compound; symmetry; case; theory; remark; result
Ti3SiC2 (titanium carbosilicide); P6_3/mmc, #194; vacancy-assisted niobium migration, substitutional on the Si site, paired with V_Si; PBEsol on r2SCAN geometries; "not checked against measurements; activation energies built on it missed their lab check"; "migration barrier (within the (001) plane) 0.99 eV; top of the highest hop in which the guest moves (above the lowest guest-vacancy pair) 0.99 eV"
Zr; P63/mmc; Bi migration by the vacancy mechanism, on Zr's site, paired with a vacancy of Zr; RPBE on r2SCAN geometries; not checked against measurements; "migration barrier (within the (001) plane) 0.70 eV; upper bound on the migration barrier (in all three dimensions) 0.83 eV; top of the highest hop in which the guest moves (above the lowest guest-vacancy pair) 0.66 eV; solute-vacancy binding energy (positive if they attract) 0.27 eV"
Ta2C (ditantalum carbide); P-3m1, #164; vacancy-assisted calcium migration, substitutional on the Ta site, paired with V_Ta; RPBE on r2SCAN geometries; "not checked against measurements; activation energies built on it missed their lab check"; "migration barrier (within the (001) plane) 4.20 eV; upper bound on the migration barrier (in all three dimensions) 6.54 eV; top of the highest hop in which the guest moves (above the lowest guest-vacancy pair) 2.93 eV"
MoSi2 (moly disilicide); I4/mmm, #139; Be_i migration; optB86b-vdW on r2SCAN geometries; not checked against measurements; "migration barrier (within the (001) plane) 2.84 eV; migration barrier (in all three dimensions) 2.88 eV"
IrSi; Pnma; Cr migration by the interstitial mechanism, axes b < a < c; RPBE on r2SCAN geometries; not checked against measurements; "migration barrier (along [010]) 1.79 eV; migration barrier (within the (100) plane) 1.81 eV; migration barrier (in all three dimensions) 1.99 eV; solution energy at the highest saddle (against bulk Cr) 3.52 eV"
zinc-blende GaAs; F-43m; Fe migration by the vacancy mechanism, path: the lowest for long-range travel, on Ga's site, paired with a vacancy of Ga, charge -3; DD-r2SCAN; -; migration barrier 2.01 eV
Ta (elemental tantalum); Im-3m, #229; vacancy-assisted antimony migration, substitutional on the Ta site, paired with V_Ta; r²SCAN; not checked against measurements; "migration barrier (in all three dimensions) 1.02 eV; top of the highest hop in which the guest moves (above the lowest guest-vacancy pair) 0.66 eV; solute-vacancy binding energy (positive if they attract) 0.47 eV"
Al3Sc; Pm-3m; K migration by the vacancy mechanism, on Al's site, paired with a vacancy of Al; RPBE on r2SCAN geometries; "not checked against measurements; activation energies built on it missed their lab check"; "migration barrier (in all three dimensions) 1.65 eV; top of the highest hop in which the guest moves (above the lowest guest-vacancy pair) 1.65 eV"
Ti (titanium); P6_3/mmc, #194; vacancy-assisted cadmium migration, substitutional on the Ti site, paired with V_Ti; PBEsol on r2SCAN geometries; "not checked against measurements; a structure wasn't relaxed in its final electronic state"; "migration barrier (within the (001) plane) 0.60 eV; upper bound on the migration barrier (in all three dimensions) 0.75 eV; top of the highest hop in which the guest moves (above the lowest guest-vacancy pair) 0.58 eV; solute-vacancy binding energy (positive if they attract) 0.16 eV"
TaB2 (tantalum diboride); P6/mmm, #191; Au_i migration; optB86b-vdW on r2SCAN geometries; not checked against measurements; "migration barrier (within the (001) plane) 3.89 eV; upper bound on the migration barrier (in all three dimensions) 5.11 eV; solution energy at the highest saddle (against bulk Au) 12.57 eV; energy of the true interstitial above the lowest form, where it takes a host atom's site 4.98 eV; migration barrier as a true interstitial, never resting on a host atom's site 0.13 eV"
zinc-blende gallium monophosphide; -; diffusion of the Sn_Ga-v_Ga complex, path: the lowest for long-range travel, charge -2; r²SCAN; not checked against measurements; migration barrier 2.29 eV
TiSi2 (titanium disilicide); Cmcm, #63; vacancy-assisted tungsten migration, Ti-site substitution plus Ti vacancy, a < c < b cell convention; RPBE on r2SCAN geometries; "not checked against measurements; an upper bound; activation energies built on it missed their lab check"; "migration barrier (along [100]) 5.07 eV; upper bound on the migration barrier (within the (010) plane) 5.14 eV; upper bound on the migration barrier (in all three dimensions) 6.46 eV; top of the highest hop in which the guest moves (above the lowest guest-vacancy pair) 4.11 eV"
RhAl (rhodium aluminide); Pm-3m, #221; vacancy-assisted bismuth migration, substitutional on the Al site, paired with V_Al; r²SCAN; "not checked against measurements; an upper bound; activation energies built on it missed their lab check"; "migration barrier (in all three dimensions) 2.32 eV; top of the highest hop in which the guest moves (above the lowest guest-vacancy pair) 1.79 eV"
HfC; Fm-3m; Mg migration by the vacancy mechanism, on Hf's site, paired with a vacancy of Hf; RPBE on r2SCAN geometries; "not checked against measurements; a lower path may be missing; activation energies built on it missed their lab check"; "migration barrier (in all three dimensions) 4.78 eV; top of the highest hop in which the guest moves (above the lowest guest-vacancy pair) 2.32 eV"
HfN (hafnium(III) nitride); Fm-3m, #225; vacancy-assisted cadmium migration, substitutional on the Hf site, paired with V_Hf; optB86b-vdW on r2SCAN geometries; "not checked against measurements; activation energies built on it missed their lab check"; "migration barrier (in all three dimensions) 4.30 eV; top of the highest hop in which the guest moves (above the lowest guest-vacancy pair) 1.18 eV"
diffusion of the interstitial O along the Σ9 (221)[1-10] symmetric tilt grain boundary in CsCl-type RuAl; -; -; PBEsol; not checked against measurements; "migration barrier (along [1-10]) 1.78 eV; migration barrier (along [11-4]) 2.15 eV; migration barrier in the easiest direction minus the bulk's 0.40 eV; migration barrier in the easiest direction minus the bulk's, plus the segregation energy -0.91 eV"
NbC (columbium carbide); Fm-3m, #225; Pt_i migration; optB86b-vdW on r2SCAN geometries; not checked against measurements; "migration barrier (in all three dimensions) 3.15 eV; solution energy at the highest saddle (against bulk Pt) 10.38 eV; energy of the true interstitial above the lowest form, where it takes a host atom's site 1.28 eV; migration barrier as a true interstitial, never resting on a host atom's site 1.87 eV"
NbSi2 (niobium disilicide); P6_222, #180; Mo_i migration; optB86b-vdW on r2SCAN geometries; not checked against measurements; "migration barrier (in all three dimensions) 0.87 eV; solution energy at the highest saddle (against bulk Mo) 5.33 eV"
rutile germanium(IV) oxide; P4_2/mnm, #136; K_i migration, path: the lowest for long-range travel along one line, charge +1; HSE06; not checked against measurements; "migration barrier 0.22 eV; migration volume (positive if pressure raises the barrier) 1.1 Å³; slope of the migration barrier with tensile biaxial strain in the (001) plane -22 meV/%; slope of the migration barrier with tensile strain under uniaxial stress along [100] (minimum over orientations) -34 meV/%; slope of the migration barrier with tensile strain under uniaxial stress along [100] (maximum over orientations) 21 meV/%"
wurtzite BeO; P63mc; S migration by the vacancy mechanism, path: the lowest for long-range travel within one plane, on O's site, paired with a vacancy of O, charge +2; r²SCAN; not checked against measurements; migration barrier 2.56 eV
NbB2 (niobium diboride); P6/mmm, #191; Li_i migration; r²SCAN; "not checked against measurements; the ideal crystal is unstable in this method"; "migration barrier (within the (001) plane) 0.38 eV; migration barrier (in all three dimensions) 1.39 eV; solution energy at the highest saddle (against bulk Li) 6.59 eV; energy of the true interstitial above the lowest form, where it takes a host atom's site 0.06 eV; migration barrier as a true interstitial, never resting on a host atom's site 0.32 eV"
Pd2Si (dipalladium silicide); P-62m, #189; vacancy-assisted yttrium migration, substitutional on the Pd site, paired with V_Pd; RPBE on r2SCAN geometries; "not checked against measurements; activation energies built on it missed their lab check"; "migration barrier (within the (001) plane) 0.97 eV; upper bound on the migration barrier (in all three dimensions) 2.02 eV; top of the highest hop in which the guest moves (above the lowest guest-vacancy pair) 0.56 eV"
diffusion of the interstitial C along the Σ9 (221)[1-10] symmetric tilt grain boundary in CsCl-type NiAl; -; -; RPBE; not checked against measurements; "migration barrier (along [1-10]) 0.60 eV; migration barrier (along [11-4]) 0.88 eV; migration barrier in the easiest direction minus the bulk's 0.19 eV; migration barrier in the easiest direction minus the bulk's, plus the segregation energy -0.78 eV"
MoC (molybdenum monocarbide); P-6m2, #187; vacancy-assisted cadmium migration, substitutional on the C site, paired with V_C; PBEsol on r2SCAN geometries; "not checked against measurements; an upper bound; activation energies built on it missed their lab check"; "migration barrier (within the (001) plane) 2.47 eV; upper bound on the migration barrier (in all three dimensions) 4.43 eV; top of the highest hop in which the guest moves (above the lowest guest-vacancy pair) 1.58 eV"
HfSiO4 (hafnium(IV) silicate); I4_1/amd, #141; Ag_i migration, path: the lowest for long-range travel along one line, charge 0; HSE06; not checked against measurements; migration barrier 0.08 eV
Mo3Si; Pm-3n; Na migration by the vacancy mechanism, on Mo's site, paired with a vacancy of Mo; RPBE on r2SCAN geometries; "not checked against measurements; activation energies built on it missed their lab check"; "migration barrier (along [010]) 3.36 eV; upper bound on the migration barrier (in all three dimensions) 3.65 eV; top of the highest hop in which the guest moves (above the lowest guest-vacancy pair) 3.36 eV"
V2AlC (vanadium aluminium carbide); P6_3/mmc, #194; Ti_i migration; HSE06 on r2SCAN geometries; "not checked against measurements; a hybrid on so coarse a k-mesh is unreliable in a metal"; migration barrier (within the (001) plane) 1.70 eV
IrAl; Pm-3m, #221; vacancy-assisted molybdenum migration, substitutional on the Al site, paired with V_Al; optB86b-vdW on r2SCAN geometries; "not checked against measurements; activation energies built on it missed their lab check"; "migration barrier (in all three dimensions) 3.22 eV; top of the highest hop in which the guest moves (above the lowest guest-vacancy pair) 3.22 eV"
TiTaN2; I4_1/amd, #141; Sb_i migration, ordered alloy; optB86b-vdW on r2SCAN geometries; not checked against measurements; "migration barrier (along [100]) 2.27 eV; migration barrier (in all three dimensions) 2.28 eV; solution energy at the highest saddle (against bulk Sb) 14.78 eV; energy of the true interstitial above the lowest form, where it takes a host atom's site 1.59 eV; migration barrier as a true interstitial, never resting on a host atom's site 1.55 eV"
diffusion of the N vacancy along the Σ3 (111)[1-10] symmetric tilt grain boundary in rock-salt TiN; -; -; RPBE; not checked against measurements; "migration barrier (along [1-10]) 2.81 eV; migration barrier (along [11-2]) 2.81 eV; migration barrier in the easiest direction minus the bulk's -0.52 eV; migration barrier in the easiest direction minus the bulk's, plus the segregation energy -0.58 eV"
ZrC; Fm-3m; Ag migration by the vacancy mechanism, on Zr's site, paired with a vacancy of Zr; RPBE on r2SCAN geometries; "not checked against measurements; a lower resting form isn't counted; an upper bound; a lower path may be missing; activation energies built on it missed their lab check"; "migration barrier (in all three dimensions) 4.14 eV; top of the highest hop in which the guest moves (above the lowest guest-vacancy pair) 3.37 eV"
NiSi2 (nickel disilicide); Fm-3m, #225; In_i migration; PBEsol on r2SCAN geometries; not checked against measurements; "migration barrier (in all three dimensions) 2.08 eV; solution energy at the highest saddle (against bulk In) 6.80 eV"